Simulation summary

hexagonal TiAgAl in No. 194 | vdW-DF3-opt1 | atomic volume: 16.3 Å³ per atom